{"compound": "Sr₂CaMoO₆", "space_group": "No. 12", "method": "r²SCAN", "number of electrons in occupied 4d states per Mo atom": 3.3, "molybdenum 4d band centre (filled states only, valence band top at zero) [eV]": -3.91, "number of electrons in occupied 2p states per O atom": 5.1, "oxygen 2p band centre (filled states only, valence band top at zero) [eV]": -1.70}
{"compound": "MgFe₂I₈", "space_group": "No. 12", "method": "r2SCAN+U+rVV10", "number of electrons in occupied 3d states per Fe atom": 6.1, "iron 3d band centre (filled states only, valence band top at zero) [eV]": -5.44, "number of electrons in occupied 5p states per I atom": 5.4, "iodine 5p band centre (filled states only, valence band top at zero) [eV]": -1.51}
{"compound": "Tl₃Bi₂Cl₆F₃", "space_group": "No. 150", "method": "r2SCAN+rVV10", "number of electrons in occupied 6s states per Tl atom": 2.0, "thallium 6s band centre (filled states only, valence band top at zero) [eV]": -2.97, "number of electrons in occupied 6p states per Tl atom": 0.5, "thallium 6p band centre (filled states only, valence band top at zero) [eV]": -2.22, "number of electrons in occupied 6s states per Bi atom": 1.9, "bismuth 6s band centre (filled states only, valence band top at zero) [eV]": -8.35}
{"compound": "GdPuMn₂As₂O₂", "space_group": "No. 99", "method": "r²SCAN", "number of electrons in occupied 4p states per As atom": 4.1, "DOS-weighted average of E − EF over occupied As 4p states [eV]": -3.31, "number of electrons in occupied 2p states per O atom": 4.8, "DOS-weighted average of E − EF over occupied O 2p states [eV]": -4.64}
{"compound": "La₂YTe₄", "space_group": "No. 74", "method": "r2SCAN+rVV10", "number of electrons in occupied 5d states per La atom": 2.0, "number of electrons in occupied 4f states per La atom": 0.2, "DOS-weighted average of E − EF over occupied La 4f states [eV]": -2.44, "number of electrons in occupied 4d states per Y atom": 2.0, "number of electrons in occupied 5s states per Te atom": 1.7, "DOS-weighted average of E − EF over occupied Te 5s states [eV]": -11.60}
{"compound": "Ti₄AuSnN₂", "space_group": "No. 187", "method": "r²SCAN", "number of electrons in occupied 5p states per Sn atom": 2.8, "DOS-weighted average of E − EF over occupied Sn 5p states [eV]": -4.21, "number of electrons in occupied 2p states per N atom": 4.1, "DOS-weighted average of E − EF over occupied N 2p states [eV]": -5.68}
{"compound": "Rb₃ZnCl₆", "space_group": "No. 36", "method": "r2SCAN+rVV10", "number of electrons in occupied 4p states per Rb atom": 6.0, "DOS-weighted average of E − EF over occupied Rb 4p states [eV]": -9.22, "number of electrons in occupied 3d states per Zn atom": 10, "DOS-weighted average of E − EF over occupied Zn 3d states [eV]": -5.18, "number of electrons in occupied 3p states per Cl atom": 5.6, "DOS-weighted average of E − EF over occupied Cl 3p states [eV]": -1.72}
{"compound": "Mg₂Rh₃Zn", "space_group": "No. 65", "method": "r²SCAN", "number of electrons in occupied 4d states per Rh atom": 8.8, "DOS-weighted average of E − EF over occupied Rh 4d states [eV]": -1.80, "number of electrons in occupied 3d states per Zn atom": 10, "DOS-weighted average of E − EF over occupied Zn 3d states [eV]": -6.60}
{"compound": "La₅Au₂Sn", "space_group": "No. 140", "method": "r²SCAN", "number of electrons in occupied 5d states per La atom": 2.2, "DOS-weighted average of E − EF over occupied La 5d states [eV]": -1.65, "number of electrons in occupied 4f states per La atom": 0.1, "DOS-weighted average of E − EF over occupied La 4f states [eV]": -1.42, "number of electrons in occupied 5d states per Au atom": 9.5, "DOS-weighted average of E − EF over occupied Au 5d states [eV]": -5.01}
{"compound": "CsRb₅H₆", "space_group": "No. 12", "method": "r2SCAN+rVV10", "number of electrons in occupied 5p states per Cs atom": 6.0, "cesium 5p band centre (filled states only, valence band top at zero) [eV]": -8.18, "number of electrons in occupied 4p states per Rb atom": 6.0, "rubidium 4p band centre (filled states only, valence band top at zero) [eV]": -10.59, "number of electrons in occupied 1s states per H atom": 1.6, "hydrogen 1s band centre (filled states only, valence band top at zero) [eV]": -0.53}
{"compound": "CaCF", "space_group": "No. 12", "method": "r²SCAN", "number of electrons in occupied 2p states per C atom": 3.1, "carbon 2p band centre (filled states only, valence band top at zero) [eV]": -1.07, "number of electrons in occupied 2p states per F atom": 5.8, "fluorine 2p band centre (filled states only, valence band top at zero) [eV]": -3.93}
{"compound": "Mg₈Pd₂Pt", "space_group": "No. 12", "method": "r²SCAN", "number of electrons in occupied 4d states per Pd atom": 9.7, "DOS-weighted average of E − EF over occupied Pd 4d states [eV]": -3.29, "number of electrons in occupied 5d states per Pt atom": 9.5, "DOS-weighted average of E − EF over occupied Pt 5d states [eV]": -3.37}
{"compound": "YbBr₃", "space_group": "No. 12", "method": "r2SCAN+rVV10", "number of electrons in occupied 5d states per Yb atom": 1.9, "number of electrons in occupied 4f states per Yb atom": 13.2, "ytterbium 4f band centre (filled states only, valence band top at zero) [eV]": -1.58, "number of electrons in occupied 4p states per Br atom": 5.3, "bromine 4p band centre (filled states only, valence band top at zero) [eV]": -1.36}
{"compound": "Mg₈RhZn₂", "space_group": "No. 12", "method": "r²SCAN", "number of electrons in occupied 4d states per Rh atom": 9.1, "DOS-weighted average of E − EF over occupied Rh 4d states [eV]": -2.11, "number of electrons in occupied 3d states per Zn atom": 10, "DOS-weighted average of E − EF over occupied Zn 3d states [eV]": -7.52}
{"compound": "Tl₄PbU₃O₁₂", "space_group": "No. 229", "method": "r²SCAN", "number of electrons in occupied 2p states per O atom": 4.6, "oxygen 2p band centre (filled states only, valence band top at zero) [eV]": -2.37}
{"compound": "YNb2Ir2", "space_group": "I4/mmm", "method": "r²SCAN", "number of electrons in occupied 4d states per Y atom": 1.9, "DOS-weighted average of E − EF over occupied Y 4d states [eV]": -2.31, "number of electrons in occupied 4d states per Nb atom": 4.2, "DOS-weighted average of E − EF over occupied Nb 4d states [eV]": -2.97, "number of electrons in occupied 5d states per Ir atom": 7.8, "DOS-weighted average of E − EF over occupied Ir 5d states [eV]": -3.82}